Computed values

We ran HSE06 on Si-site C complexed with H in the vicinity of the interface between SiO<sub>2</sub> and basal-plane 4H-SiC (0.8 Å into the 4H-SiC from interface 1, the Si face, (0001), of 4H-SiC against SiO2) (remark: one site in one model; the passivant doesn't stay bonded at the defect) and found that its total spin magnetization in charge state +1 is 0.00 μ_B.